crystal & space group & functional & intrinsic resistivity at 300 K [μΩ·cm] \\
\hline
IrAl$_2$ & P4/mmm, No. 123 & r²SCAN & 8.0 \\